{"compound": "C₇H₆K₃N₃O₄PbS₃", "space_group": "P2₁/m", "method": "r2SCAN+rVV10", "hydrogen 1s occupation number per atom": 0.6, "occupied H 1s band center relative to the valence band maximum [eV]": -4.84, "sulfur 3p occupation number per atom": 4.3, "occupied S 3p band center relative to the valence band maximum [eV]": -1.77}
{"compound": "intermetallic Tb₅Tl₃", "space_group": "I4/mcm", "method": "r2SCAN", "terbium 5d occupation number per atom": 2.0, "occupied Tb 5d band center relative to the Fermi level [eV]": -1.51, "thallium 6s occupation number per atom": 1.3, "occupied Tl 6s band center relative to the Fermi level [eV]": -6.83, "thallium 6p occupation number per atom": 2.5, "occupied Tl 6p band center relative to the Fermi level [eV]": -1.52}
{"compound": "CeTc₄P₂ (cerium technetium phosphide)", "space_group": "Cmmm", "method": "r2SCAN", "cerium 5d occupation number per atom": 2.3, "occupied Ce 5d band center relative to the Fermi level [eV]": -3.08, "cerium 4f occupation number per atom": 1.1, "occupied Ce 4f band center relative to the Fermi level [eV]": -0.48, "technetium 4d occupation number per atom": 6.1, "occupied Tc 4d band center relative to the Fermi level [eV]": -2.77}
{"compound": "intermetallic Hf₂Pt₉Au", "space_group": "P4/mmm", "method": "r2SCAN", "hafnium 5d occupation number per atom": 2.9, "occupied Hf 5d band center relative to the Fermi level [eV]": -3.86, "platinum 5d occupation number per atom": 9.0, "occupied Pt 5d band center relative to the Fermi level [eV]": -3.42, "gold 5d occupation number per atom": 9.7, "occupied Au 5d band center relative to the Fermi level [eV]": -4.18}
{"compound": "Rb₂NaTl₃Cl₆ (rubidium sodium thallium chloride)", "space_group": "C2/m", "method": "r2SCAN+rVV10", "rubidium 4p occupation number per atom": 6.0, "occupied Rb 4p band center relative to the valence band maximum [eV]": -9.05, "thallium 6s occupation number per atom": 1.9, "occupied Tl 6s band center relative to the valence band maximum [eV]": -2.98, "thallium 6p occupation number per atom": 0.8, "chlorine 3p occupation number per atom": 5.6}
{"compound": "CeCoH6", "space_group": "R-3m", "method": "r2SCAN", "cerium 5d occupation number per atom": 1.8, "occupied Ce 5d band center relative to the valence band maximum [eV]": -4.35, "cerium 4f occupation number per atom": 1.2, "occupied Ce 4f band center relative to the valence band maximum [eV]": -0.33, "cobalt 3d occupation number per atom": 7.9, "occupied Co 3d band center relative to the valence band maximum [eV]": -2.46}
{"compound": "CsRh₂As₂ (cesium rhodium arsenide)", "space_group": "I4/mmm", "method": "r2SCAN", "cesium 5p occupation number per atom": 5.9, "occupied Cs 5p band center relative to the Fermi level [eV]": -10.09, "rhodium 4d occupation number per atom": 8.2, "occupied Rh 4d band center relative to the Fermi level [eV]": -3.46, "arsenic 4s occupation number per atom": 1.7, "occupied As 4s band center relative to the Fermi level [eV]": -11.94}
{"compound": "intermetallic PdAg₃Zn₄", "space_group": "Pmna", "method": "r2SCAN", "palladium 4d occupation number per atom": 9.6, "occupied Pd 4d band center relative to the Fermi level [eV]": -2.92, "silver 4d occupation number per atom": 9.9, "occupied Ag 4d band center relative to the Fermi level [eV]": -5.31, "zinc 3d occupation number per atom": 10, "occupied Zn 3d band center relative to the Fermi level [eV]": -7.75}
{"compound": "Ba6Pt2Au", "space_group": "P-31m", "method": "r2SCAN+rVV10", "barium 5p occupation number per atom": 6.0, "occupied Ba 5p band center relative to the Fermi level [eV]": -14.30, "platinum 5d occupation number per atom": 9.5, "occupied Pt 5d band center relative to the Fermi level [eV]": -3.09, "gold 5d occupation number per atom": 9.8, "occupied Au 5d band center relative to the Fermi level [eV]": -4.93}
{"compound": "LaIr₂Ge₂ (lanthanum iridium germanide)", "space_group": "P4/nmm", "method": "r2SCAN", "germanium 4s occupation number per atom": 1.4, "occupied Ge 4s band center relative to the Fermi level [eV]": -9.36, "germanium 4p occupation number per atom": 2.8, "occupied Ge 4p band center relative to the Fermi level [eV]": -3.92}
{"compound": "C₃₆H₂₄N₆O₈S₄Zn₂", "space_group": "P-1", "method": "r2SCAN+rVV10", "carbon 2p occupation number per atom": 2.6, "occupied C 2p band center relative to the valence band maximum [eV]": -5.16, "oxygen 2p occupation number per atom": 4.8, "occupied O 2p band center relative to the valence band maximum [eV]": -3.39, "sulfur 3p occupation number per atom": 3.8, "occupied S 3p band center relative to the valence band maximum [eV]": -2.82}
{"compound": "Cr₄VTe₈ (chromium vanadium telluride)", "space_group": "P-3m1", "method": "r2SCAN+rVV10", "chromium 3d occupation number per atom": 4.9, "occupied Cr 3d band center relative to the Fermi level [eV]": -2.09, "vanadium 3d occupation number per atom": 3.8, "occupied V 3d band center relative to the Fermi level [eV]": -1.49, "tellurium 5s occupation number per atom": 1.8, "occupied Te 5s band center relative to the Fermi level [eV]": -11.13}
{"compound": "Ag2HgGeTe2S2", "space_group": "C2", "method": "r2SCAN+rVV10", "silver 4d occupation number per atom": 9.8, "occupied Ag 4d band center relative to the valence band maximum [eV]": -3.69, "mercury 5d occupation number per atom": 10, "occupied Hg 5d band center relative to the valence band maximum [eV]": -6.98, "germanium 4s occupation number per atom": 1.3, "occupied Ge 4s band center relative to the valence band maximum [eV]": -10.02}
{"compound": "Mg₆Ga₅N (magnesium gallium nitride)", "space_group": "R-3c", "method": "r2SCAN", "gallium 4s occupation number per atom": 1.4, "occupied Ga 4s band center relative to the Fermi level [eV]": -6.39, "gallium 4p occupation number per atom": 2.8, "occupied Ga 4p band center relative to the Fermi level [eV]": -3.38, "nitrogen 2p occupation number per atom": 5.0, "occupied N 2p band center relative to the Fermi level [eV]": -3.96}
{"compound": "MgNiPdF₆ (magnesium nickel palladium fluoride)", "space_group": "P4₂nm", "method": "r2SCAN+U", "nickel 3d occupation number per atom": 8.1, "occupied Ni 3d band center relative to the valence band maximum [eV]": -2.55, "palladium 4d occupation number per atom": 8.3, "occupied Pd 4d band center relative to the valence band maximum [eV]": -1.64, "fluorine 2p occupation number per atom": 5.7, "occupied F 2p band center relative to the valence band maximum [eV]": -4.04}
{"compound": "Ti₃CuAl₃Ge₂ (titanium copper aluminum germanide)", "space_group": "P-62m", "method": "r2SCAN", "titanium 3d occupation number per atom": 3.0, "occupied Ti 3d band center relative to the Fermi level [eV]": -1.89, "copper 3d occupation number per atom": 9.7, "occupied Cu 3d band center relative to the Fermi level [eV]": -4.62, "aluminum 3p occupation number per atom": 2.4, "occupied Al 3p band center relative to the Fermi level [eV]": -4.31}